Computed values

When a (110) slab of orthorhombic RuPd5GeSi2 (Amm2, no. 38) (6.9 Å film) is calculated with rev-vdW-DF2 (remark: doubtful: it includes the strain energy of another functional's geometry), the surface energy is 1.77 J/m2.
When a (001) slab of tetragonal Cu4MnSe4 (I-42m, no. 121) (5.6 Å film) is calculated with DFT (PBEsol), the surface energy is 0.70 J/m2.